We ran r2SCAN+SOC on Pd$_4$Au$_5$ (Immm) and found that its density of states within about 0.2 eV of the Fermi level is 0.515 states/eV per atom.